{"formula": "CaF2 (calcium fluoride)", "sg": "Fm-3m, no. 225", "case": "Si-for-F substitution (Si_{F})", "xc": "HSE", "distance from the Si atom to its nearest neighbour, F (charge +1) [Å]": 1.83, "displacement of the Si atom from the lattice site (charge +1) [Å]": 1.85, "distance from the Si atom to its nearest neighbour, F (charge 0) [Å]": 2.14, "displacement of the Si atom from the lattice site (charge 0) [Å]": 1.49, "distance from the Si atom to its nearest neighbour, Ca (charge -1) [Å]": 2.56, "displacement of the Si atom from the lattice site (charge -1) [Å]": 0.76}
{"formula": "α-aluminium fluoride", "sg": "R-3c, no. 167", "case": "Si interstitial (Si_{i})", "xc": "DD-RSH-CAM", "remark": "this charge state isn't settled", "distance from the Si atom to its nearest neighbour, F (charge +4) [Å]": 1.63, "distance from the Si atom to its nearest neighbour, F (charge +2) [Å]": 2.12, "distance from the Si atom to its nearest neighbour, F (charge 0) [Å]": 1.56, "distance from the Si atom to its nearest neighbour, F (charge -1) [Å]": 1.61, "distance from the Si atom to its nearest neighbour, F (charge -2) [Å]": 1.65}